orthorhombic nickel monosilicide (NiSi) (Pnma), Fe diffusion by exchange with a vacancy, replacing nickel, paired with a vacancy on the Ni sublattice, b shortest and c longest axis, rich limits from elemental solids or vacancy formation energy falling to zero, secondary compounds ignored; optB86b-vdW on r2SCAN geometries (remark: the same calculation in r2SCAN missed its lab check; an upper bound; diffusion in real samples may be far faster); diffusion activation energy at the equilibrium vacancy concentration under Ni-rich conditions 4.54 eV; diffusion activation energy at the equilibrium vacancy concentration under Si-rich conditions 3.56 eV